Simulation summary

[r²SCAN] N_O in amorphous In-Ga-Zn-O (In:Ga:Zn = 2:2:1), charge +1, as N bonded to an O, with O bonded to Ga at 1.87 Å, In at 2.34 Å, and N bonded to In at 2.09 Å, In at 2.11 Å, In at 2.15 Å (remark: a learned potential made the glass): O-N bond length = 1.559 Å, highest harmonic wavenumber of the defect's atoms, with the host held = 762 cm-1, Bader charge of that O = -0.87 e, Bader charge of that N = -0.92 e